First-principles data

product complex of the gas-phase protolysis Hf(N(CH3)2)4 + (CH3)2NNH2 → Hf(CH3N(CH3)NH)(N(CH3)2)3 + HN(CH3)2, total electron spin 0 by r2SCAN-D4//ωB97X-D3(BJ) (remark: not checked against measurements) => enthalpy change from the free reactants at 298 K -81.9 kJ/mol
product complex of the gas-phase oxygen transfer Rh(MeCp) + N2O → RhO(MeCp) + N2, multiplicity = 3 by PW6B95-D3(BJ)//ωB97X-D3(BJ) (remark: not checked against measurements) => enthalpy change from the free reactants at 298 K -232.5 kJ/mol
reactant complex of the gas-phase protolysis Cu(hfac)(cod) + CH3OH → Cu(CH3O)(cod) + Hhfac, singlet; Hhfac: hexafluoroacetylacetone (enol), cod: 1,5-cyclooctadiene, hfac: hexafluoroacetylacetonate by ωB97M-V//ωB97X-D3(BJ) (remark: not checked against measurements) => enthalpy change from the free reactants at 298 K -32.6 kJ/mol
the reactant complex of the gas-phase oxidative addition MoBr4 + H2O → MoH(OH)Br4, triplet by PBE0-D3(BJ)//ωB97X-D3(BJ) (remark: not checked against measurements) => enthalpy change from the free reactants at 298 K -53.8 kJ/mol